Calculated properties

the reaction SiHCH3* → CH3* + SiH* on Si-terminated Mo5Si3(110) / rev-vdW-DF2 (remark: not checked against measurements) / reaction energy for separately adsorbed reactants and products: 0.24 eV
zinc-blende-structure ZnS(110), clean, etch step *Zn + *SH + HCl(g) → *Zn-Cl + H2S(g) (HCl turning SH into H2S; once the site has reacted with 1 HCl), simulation cell with a 1.22 nm² cross-section parallel to the surface / r2SCAN+rVV10 (remark: not checked against measurements; the product is barely a minimum) / energy change from the separated reactants to the products as adsorbed, desorption not included: 0.15 eV
reaction Al(CH₃O)I₂* → Al(CH₃O)I* + I* on Al-terminated D023-ZrAl₃(110) / r2SCAN+rVV10//rev-vdW-DF2 (remark: this method puts whole depositions too far uphill) / reaction energy for separately adsorbed reactants and products: 0.02 eV
AlF_ads + H_ads → Al_ads + HF_ads on aluminum-terminated Ni₂Al₃(10-11) / r2SCAN+rVV10//rev-vdW-DF2 (remark: this method puts whole depositions too far uphill) / reaction energy for separately adsorbed reactants and products: 1.99 eV
amorphous SiO2 with 4.1 F per nm², etch step (*O)3SiF + CH3F(g) → (*O)2SiF2 + *OCH3 (CH3F breaking the Si-O back bond), at the Si that starts bonded to F at 1.56, O at 1.61, O at 1.62 and O at 1.64 Å, whose 1.61 Å bond breaks, 1.45 nm² cell / rev-vdW-DF2//r2SCAN+rVV10 (remark: not checked against measurements; one patch of a glass that a learned potential made; one site of one small amorphous model; other bonds change too; the surface is metastable, as it has a lower form) / ΔE (separated reactants → product): 0.67 eV
a-Si:H (10% H, H₁₂Si₁₀₈ cell), reaction Si-H + NH3 → Si-NH2 + H2 of one molecule with one Si-H bond, one 1.5 Å site chosen for a low transition-state energy, attacked Si having nearest neighbours H (1.50 Å) and Si (2.35, 2.36, 2.38 Å), leaving H having 1 Si / PBE0-D3(BJ) on r2SCAN+rVV10 geometries (remark: the same calculation in r2SCAN+rVV10 missed its lab check on reaction energies; a learned potential made the glass; some cells of the glass have a lower form) / reaction energy E_rxn (w.r.t. the isolated molecule and bare glass, by-product outgassed, negative if downhill): -0.35 eV
fluorine-terminated m-ZrO₂(-111) with a F surface density of 18.0 nm⁻², ligand transfer F* + SiBr4 → Br* + SiFBr3, which hands Br to a top Zr atom (originally bonded to 5 F and 3 O), simulation cell with a 1.33 nm² cross-section parallel to the surface / RPBE//r2SCAN+rVV10 (remark: not checked against measurements; the product has a lower form; the starting site has a lower form; the surface is metastable, as it has a lower form) / ΔE_r from isolated reactants to desorbed products: 1.10 eV / E_des of the gaseous product: -0.34 eV
CH₂CHCH* → CHCHCH* + H* on η2-CuAl(001) (Al/Cu-terminated, axis convention b < c < a) / RPBE//rev-vdW-DF2 (remark: not checked against measurements) / reaction energy for separately adsorbed reactants and products: 0.42 eV
breakdown of CH₃C already adsorbed on rhodium (100) into CH₃* and adsorbed C / optB88-vdW//rev-vdW-DF2 (remark: not checked against measurements) / reaction energy for separately adsorbed reactants and products: 0.21 eV
amorphous Si4O5N2, reaction Si-O + HBr → Si-Br + H-O of one molecule with one Si-O bond, lowest found in a search over such bonds / r2SCAN+rVV10 (remark: this method missed its lab check on reaction energies; a learned potential made the glass) / net reaction energy E_rxn (reference: molecule in vacuum and empty glass matrix, negative values favorable): -0.47 eV
decomposition of adsorbed Co(CH₂CHCH₂)(CO) to adsorbed Co(CH₂CHCH₂) and adsorbed CO on Co/Si-terminated CoSi₂(110) / r2SCAN+rVV10//rev-vdW-DF2 (remark: this method puts whole depositions too far uphill) / reaction energy for separately adsorbed reactants and products: -0.98 eV
reaction HCOOH* → HCO* + OH* on Ir(111) precovered with 1.9 (EtCp) per nm², 1.61 nm² of surface per periodic cell / rev-vdW-DF2 (remark: not checked against measurements) / reaction energy for separately adsorbed reactants and products: 0.05 eV
FSG (SiOF) with 7 at.% F (modeled as Si₃₆F₈O₆₈), reaction Si-O + H2S → Si-SH + H-O of one molecule with one Si-O bond, on average for 3 bonds taken as representative / rev-vdW-DF2 on r2SCAN+rVV10 geometries (remark: the same calculation in r2SCAN+rVV10 missed its lab check on reaction energies; the glass is a bond-switching model; at some sites the attacked bond doesn't fully break) / net reaction energy E_rxn (reference: molecule in vacuum and empty glass matrix, negative values favorable): 1.16 eV
hydroxylated monoclinic HfO₂(-111) surface bearing 2.3 terminal OH and 2.3 bridging OH per nm², reaction OH* + HCOOH → O2CH* + H2O (surface group's replacement), calculated in a cell of 1.31 square nanometers / HSE06-D3(BJ)//r2SCAN+rVV10 (remark: not checked against measurements) / ΔE from infinitely separated reactants to infinitely separated products: -0.75 eV / reaction energy from separated reactants to separated products at the most favorable site found: -1.05 eV / net energy change for adsorption plus surface reaction, starting from separated reactants and excluding product desorption: -1.76 eV / gaseous product desorption energy: 1.01 eV
a-SiO₂ with OH:Si = 1:6 (Si₃₆O₇₅H₆ cell), reaction Si-OH + H2S → Si-SH + H2O of one molecule with one Si-OH bond, single site chosen for low TS energy, bond length: 1.61 Å, attacked Si coordination: 4 O, leaving O coordination: 1 H + 1 Si, bond angle at that O: 119° / r2SCAN on r2SCAN+rVV10 geometries (remark: the same calculation in r2SCAN+rVV10 missed its lab check on reaction energies; the glass is a bond-switching model) / reaction energy E_rxn (w.r.t. the isolated molecule and bare glass, by-product outgassed, negative if downhill): 0.77 eV
reaction cyclo[CCHCHCHCH]* → CHCHCHCHC* on Al/Ru-terminated RuAl(110) / optB88-vdW//rev-vdW-DF2 (remark: not checked against measurements) / reaction energy for separately adsorbed reactants and products: -0.36 eV
amorphous SiOCN with 11% H (modelled as Si40O40N18C10H14), reaction Si-O + CH3OH → Si-OCH3 + H-O of one molecule with one Si-O bond, at one 1.62 Å bond picked as typical, with the attacked Si bonded to 2 O and 2 N, and the leaving O to 2 Si at an angle of 130° to the bond / r2SCAN+rVV10 (remark: this method missed its lab check on reaction energies; the glass is a bond-switching model) / net reaction energy E_rxn (reference: molecule in vacuum and empty glass matrix, negative values favorable): 1.14 eV
dissociation of adsorbed CHNH into adsorbed CH and NH on the Al-terminated NiAl(100) surface / r2SCAN+rVV10//rev-vdW-DF2 (remark: not checked against measurements) / reaction energy for separately adsorbed reactants and products: -0.11 eV
reaction Si₂H₆* → SiH₃SiH₂* + H* on Ni/Si-terminated NiSi(111) precovered with 1.9 (EtCp) per nm², 1.54 nm² of surface per periodic cell / r2SCAN+rVV10//rev-vdW-DF2 (remark: not checked against measurements) / reaction energy for separately adsorbed reactants and products: -1.48 eV
reaction CCCC* → 2 C2* on Sc/Si-terminated ScSi(010) (axes c < a < b) / optB88-vdW//rev-vdW-DF2 (remark: not checked against measurements) / reaction energy for separately adsorbed reactants and products: -0.29 eV
(2×1) Si(100) with one hydrogen atom chemisorbed on each atom of the surface dimers, etch step F2(g) → F (on a further Si and a further Si) + F (on the site's own Si), with the surface's Si-Si parted (the first reaction of F2 near the Si-Si dimer bond of (*Si)2(*SiH)SiH; biaxially strained by +2%), computational cell spanning 1.23 nm² in the surface plane / r2SCAN+rVV10 (remark: not checked against measurements) / ΔE (separated reactants → product): -5.96 eV
surface reaction SiBrI₂_ads → SiI₂_ads + Br_ads on tetragonal MoSi₂(110) terminated by both Mo and Si atoms / r2SCAN+rVV10//rev-vdW-DF2 (remark: not checked against measurements) / reaction energy for separately adsorbed reactants and products: -0.03 eV
amorphous InGaZnO4, reaction In-O + HF → In-F + H-O of one molecule with one In-O bond, lowest found in a search over such bonds / rev-vdW-DF2 on r2SCAN+rVV10 geometries (remark: the same calculation in r2SCAN+rVV10 missed its lab check on reaction energies; a learned potential made the glass; the search is unsure in glasses with a metal; the attacked bond doesn't fully break) / net reaction energy E_rxn (reference: molecule in vacuum and empty glass matrix, negative values favorable): -1.00 eV
amorphous As2Se3, reaction Se-Se + H2 → Se-H + H-Se of one molecule with one Se-Se bond, at one 2.36 Å bond picked as typical, with the attacked Se bonded to 1 Se and 1 As, and the leaving Se to 1 Se and 1 As at an angle of 108° to the bond / rev-vdW-DF2 on r2SCAN+rVV10 geometries (remark: the same calculation in r2SCAN+rVV10 missed its lab check on reaction energies; a learned potential made the glass) / net reaction energy E_rxn (reference: molecule in vacuum and empty glass matrix, negative values favorable): 0.29 eV
β-Si3N4(0001) with 6.0 NH2 and 6.0 NH per nm², etch step (*N)2(*NH)SiF + HF(g) + H2O(g) → (*N)2SiF2···*NH2 + H2O(g) (HF adding across the Si-N back bond (to *NH), with H2O as the proton's relay; biaxially strained by -2%), 1.44 nm² cell / r2SCAN+rVV10 (remark: not checked against measurements; other bonds change too) / relative energy of the separated products (separated reactants = 0): 0.15 eV / energy of reaction from infinitely separated reactants to surface-bound products prior to desorption: -0.34 eV / desorption energy of the gas-phase product: 0.49 eV
dissociation of adsorbed SiH₂I₂ into SiHI₂* and H* on the Ru/Si-terminated (110) surface of CsCl-type RuSi at an I precoverage of 5.1 nm⁻², 0.97 nm² of surface per periodic cell / optB88-vdW//rev-vdW-DF2 (remark: not checked against measurements; the layer rearranges into a higher form than its reference, and a lower one may exist) / reaction energy for separately adsorbed reactants and products: 0.12 eV
N₂H₄(ads) → NH₂NH(ads) + H(ads) on acetylacetonate-covered Mo(110) (2.3 ligands/nm²), 1.75 nm² cell, acac: acetylacetonate / rev-vdW-DF2 (remark: not checked against measurements; the layer has a lower arrangement that the search missed) / reaction energy for separately adsorbed reactants and products: -0.77 eV
hydroxylated α-Al2O3(0001), with 5.1 terminal OH and 5.1 bridging OH per nm², reaction O-H* + ZrCp(NMe2)3 → O-Zr(C5H5)(NMe2)2* + HNMe2 (first ligand exchange), 1.37 nm² cell / rev-vdW-DF2//r2SCAN+rVV10 (remark: not checked against measurements; other bonds change too) / reaction energy after desorption of the gaseous product, relative to the separated reactants: -1.22 eV / E_rxn with the gaseous product still adsorbed, relative to the separated reactants: -1.92 eV / product desorption energy: 0.70 eV
surface reaction CH₃NC(CH₂)N* → CH₃NC(CH)N* + H* over θ-CuAl₂(101) (Al/Cu termination) / RPBE//rev-vdW-DF2 (remark: not checked against measurements) / reaction energy for separately adsorbed reactants and products: -0.12 eV
COH(ads) → CO(ads) + H(ads) on HfN(100) with mixed Hf/N termination / r2SCAN+rVV10//rev-vdW-DF2 (remark: not checked against measurements) / reaction energy for separately adsorbed reactants and products: -1.46 eV
fluorine-passivated Si₀.₅Ge₀.₅(100)-2×1 surface with a single F bonded to every dimer atom, etch step (*Si)SiF3 + *Ge-F → *Si-*Ge + SiF4(g), where the two that stay were already bonded before the step (SiF4 leaving, with a neighbour's F; once the site has reacted with 2 F2), initial-state bond distances at the Si site: 1.56, 1.58 and 1.60 Å to F, 2.33 Å to another Si, with the 2.33 Å bond breaking, surface cell of 1.22 nm² / HSE06-D3(BJ)//r2SCAN+rVV10 with a ωB97M-V cluster correction (remark: not checked against measurements; may include the relief of strain in an etched pit; one random arrangement of the alloy) / ΔE (adsorbed products, before desorption): -0.03 eV
dissociation of SiF₂N(CH₃)₂* into SiFN(CH₃)₂* and F* on the Si-terminated HfSi(210) surface (lattice parameters b < c < a) / RPBE//rev-vdW-DF2 (remark: not checked against measurements) / reaction energy for separately adsorbed reactants and products: -0.34 eV